Simulation summary

PET-OMat-S (machine-learned potential) run on ordered MgSn0.5Ge0.5O3 in Cm, biaxially strained by -1.5% in the (100) plane, cell otherwise fixed finished: E_strain = 4.797 meV atom⁻¹, avg. in-plane stress (+ = tension) = -4.332 GPa
SevenNet-l3i5 (machine-learned potential) run on antifluorite Be2C, biaxially strained by +2.4% in the (110) plane finished: E_strain = 12.49 meV atom⁻¹, avg. in-plane stress (+ = tension) = 12.00 GPa
BLYP run on HfSiTe, sheet, +1% biaxial strain in its plane finished: E_strain = 2.386 meV atom⁻¹, mean normal membrane stress (tension positive) = 1.714 N/m
MACE-MPA-0 (machine-learned potential) run on Nb4VC5 in R-3m, biaxially strained by +1% in the (11-20) plane finished: E_strain = 3.924 meV atom⁻¹, avg. in-plane stress (+ = tension) = 5.653 GPa
DFT-PBE run on α-Si3N4 in P31c, -0.8% uniaxial strain along [11-20] finished: E_strain = 0.759 meV atom⁻¹, applied uniaxial stress (σ > 0 for tension) = -2.696 GPa
DFT-PBEsol run on cubic BaSnO3, uniaxial strain ε = +0.75% along [110] finished: E_strain = 0.541 meV atom⁻¹, applied uniaxial stress (σ > 0 for tension) = 1.789 GPa
DFT-PBEsol run on Mg6N2PSb in P4/mmm, uniaxial strain ε = -1.2% along [110] finished: E_strain = 1.268 meV atom⁻¹, applied uniaxial stress (σ > 0 for tension) = -2.185 GPa
DFT-PBE run on Heusler AuCuZn2, uniaxial strain ε = -1% along [111] (remark: doubtful) finished: E_strain = 0.438 meV atom⁻¹, applied uniaxial stress (σ > 0 for tension) = -1.146 GPa
DFT (LDA) run on ordered Ag3CrO4Br0.5Cl0.5 in P4mm, uniaxial strain ε = -3% along [100] finished: E_strain = 2.364 meV atom⁻¹, applied uniaxial stress (σ > 0 for tension) = -1.736 GPa
MACE-MPA-0+D3(BJ) (machine-learned potential) run on PbSiN2 in P3m1, biaxially strained by -1% in the (0001) plane finished: E_strain = 2.607 meV atom⁻¹, avg. in-plane stress (+ = tension) = -2.684 GPa
DFT-PBE run on InGaScAlO6 in R3, uniaxial strain ε = -3% along [0001] finished: E_strain = 7.084 meV atom⁻¹, applied uniaxial stress (σ > 0 for tension) = -6.689 GPa
DFT (LDA) run on ordered W0.5Mo0.5O3 in P4cc, biaxially strained by +1% in the (001) plane (remark: doubtful: it includes the strain energy of another functional's geometry) finished: E_strain = 3.155 meV atom⁻¹
DFT-PBEsol run on zinc-blende ZnS in F-43m, -0.5% biaxial strain in the (111) plane finished: E_strain = 0.532 meV atom⁻¹, avg. in-plane stress (+ = tension) = -0.811 GPa
SevenNet-0 (machine-learned potential) run on ordered Cd0.5Hg0.5Se0.5Te0.5 in Pmm2, +3.6% shear, axes [001] and [010] finished: E_strain = 1.824 meV atom⁻¹, shear stress σs = 0.491 GPa
CHGNet 0.3.0 (machine-learned potential) run on HfNbO4 in R-3m, uniaxial strain ε = +2.4% along [0001] finished: E_strain = 2.823 meV atom⁻¹, applied uniaxial stress (σ > 0 for tension) = 2.903 GPa
Stillinger-Weber (force field) run on Cd4Zn2Se3Te3 in Cm, -1.2% uniaxial strain along [010] finished: E_strain = 0.776 meV atom⁻¹, applied uniaxial stress (σ > 0 for tension) = -0.726 GPa
DFT-PBEsol run on InGaO3 in R32, +3% biaxial strain in the (10-10) plane finished: E_strain = 16.40 meV atom⁻¹, avg. in-plane stress (+ = tension) = 7.832 GPa
DFT-PBE run on tetragonal BaTiO3, uniaxial strain ε = -4.5% along [001] finished: E_strain = 6.399 meV atom⁻¹, applied uniaxial stress (σ > 0 for tension) = -3.605 GPa
DFT (r2SCAN) run on novgorodovaite (CaCH2O3Cl), biaxially strained by -0.5% in the (001) plane finished: E_strain = 0.387 meV atom⁻¹, avg. in-plane stress (+ = tension) = -0.773 GPa
PET-OMat-S (machine-learned potential) run on mu-Nb6Co7 in R-3m, biaxially strained by +3% in the (0001) plane, cell otherwise fixed finished: E_strain = 31.62 meV atom⁻¹, avg. in-plane stress (+ = tension) = 11.50 GPa
MACE-MPA-0 (machine-learned potential) run on HfTiO4 in P2/c, +1% uniaxial strain along [001], other dimensions held finished: E_strain = 1.082 meV atom⁻¹, applied uniaxial stress (σ > 0 for tension) = 3.047 GPa
PET-OMat-S (machine-learned potential) run on D022 VNi3 in I4/mmm, uniaxial strain ε = +1% along [001] finished: E_strain = 0.646 meV atom⁻¹, applied uniaxial stress (σ > 0 for tension) = 1.833 GPa
PET-MAD-S 1.6 (machine-learned potential) run on ordered Ge0.25Si0.75O2 in C2, uniaxial strain ε = -1% along [010] finished: E_strain = 0.209 meV atom⁻¹, applied uniaxial stress (σ > 0 for tension) = -0.474 GPa
DFT-PBEsol run on GaAlO3 in Cm, biaxially strained by +1.5% in the (100) plane finished: E_strain = 3.512 meV atom⁻¹, avg. in-plane stress (+ = tension) = 3.910 GPa